| formula | symmetry | theory | result |
|---|---|---|---|
| Pd<sub>2</sub>TiO<sub>6</sub> | P-31m | DFT-PBEsol | elastic constant C<sub>33</sub> 239.9 GPa; elastic constant C<sub>44</sub> 149.5 GPa; polycrystalline Poisson's ratio ν (Hill average) 0.294; polycrystalline longitudinal elastic wave velocity v<sub>l</sub> 7.558 km s⁻¹; transverse elastic wave velocity in the polycrystal 4.085 km s⁻¹; elastic-constant Debye temperature T<sub>D</sub> 625.1 K |
| AgWTaTi | P4mm | MACE-MPA-0 (machine-learned potential) | arithmetic mean of the Voigt and Reuss shear moduli 61.93 GPa; Hill Young's modulus E<sub>H</sub> 163.2 GPa; elastic constant C<sub>11</sub> 266.5 GPa; elastic constant C<sub>12</sub> 131.8 GPa; elastic constant C<sub>13</sub> 121.8 GPa; elastic constant C<sub>33</sub> 146.0 GPa |